ordered Y2S0.5Te2.5 (C2/m) / r²SCAN / formation energy per atom -1.71 eV per atom
Co1 Hf1 In1 Ti1 (P4mm), +2% uniaxial deformation along [110], cell otherwise fixed / GGA-PBEsol / magnetic moment 0.05 μ_B/atom
Br5 Cs2 Li2 Na1 (P1) / PBEsol+D3(BJ) / calculated band-gap energy 4.13 eV
HgCN2 (P21/c), -1.5% biaxial strain in the (001) plane, other dimensions held / DD-r2SCANH / calculated band-gap energy 3.55 eV